Simulation summary

Task: estimate the DFT-HSE06 result for Pt5Ir (C2/m).
Answer: volume 15 Å³/atom

Q: What does DFT-PBEsol give for Hf2Zr4B3C (C2)?
A: The volume is 16 Å³/atom.

Q: What does HISS+SOC give for WGe2 (I4/mmm)?
A: The volume is 15 Å³/atom.

Q: What does WC give for CuLu2La (P4mm)?
A: The volume is 25 Å³/atom.